amorphous Cu50Zr50 with one Zr atom replaced by Sb, site-averaged by PBEsol on r2SCAN geometries (remark: the same calculation in r2SCAN missed its lab check; a learned potential made the glass; only 1 site gave a value; sites were chosen for an easy hop of the host's atom) → excess activation energy of vacancy-mediated hopping over Zr's own (hop barrier difference less vacancy binding) 0.21 eV
amorphous Ru50Zr50 with one Zr atom replaced by Ge, site-averaged by PBEsol on r2SCAN geometries (remark: the same calculation in r2SCAN missed its lab check; a learned potential made the glass; only 1 site gave a value; sites were chosen for an easy hop of the host's atom) → excess activation energy of vacancy-mediated hopping over Zr's own (hop barrier difference less vacancy binding) -0.19 eV
V on Zr's site in amorphous Ni50Zr50, mean over sites by r2SCAN meta-GGA (remark: this method missed its lab check; a learned potential made the glass; only 1 site gave a value; sites were chosen for an easy hop of the host's atom) → excess activation energy of vacancy-mediated hopping over Zr's own (hop barrier difference less vacancy binding) 0.57 eV